## YFeRh$_{4}$Ga$_{2}$ (P4/mmm)
r2SCAN with spin–orbit coupling results
magnetocrystalline anisotropy constant: -0.47 MJ/m³
magneto-crystalline anisotropy energy E$_{MCA}$: -0.35 meV per magnetic atom
net spin magnetization: 0.43 T

## Fe2Pt (C2/m)
r2SCAN with spin–orbit coupling results
magnetocrystalline anisotropy constant: 4.97 MJ/m³
magneto-crystalline anisotropy energy E$_{MCA}$: 0.62 meV per magnetic atom
magnetic anisotropy field H$_{K}$: 6.7 T
magnetic hardness parameter κ: 1.35
upper limit of the energy product: 682 kJ/m³
net spin magnetization: 1.85 T